Calculated properties

Q: What does transition-state theory on optB88-vdW//r²SCAN+rVV10 give for the reaction [C2H2N3]* + Ru(EtCp)2 → EtCp* + [C2H2N3]Ru(EtCp) (Ru(EtCp)2 = bis(ethylcyclopentadienyl)ruthenium) at a full inhibitor layer of 1,2,4-triazole (bound by triazole + OH* → C2H2N3* + H2O; 3.4 per nm²) on amorphous SiO₂ with 4.1×10¹⁴ OH/cm² (supercell area 1.45 nm², p_gas = 10 Pa) (remark: not checked against measurements; a higher saddle may lie on the way; from a constrained structure, not a true saddle; one patch of a glass that a learned potential made; the slab has a lower form; with estimated vibrations)?
A: The Arrhenius activation energy of the surface reaction starting from the adsorbed state at 250 °C is 3.06 eV, the log10 of the forward rate constant from the adsorbed state (s⁻¹) at 250 °C is -18.5 and the log10 γ (γ = reaction probability per collision) at 250 °C is -28.0.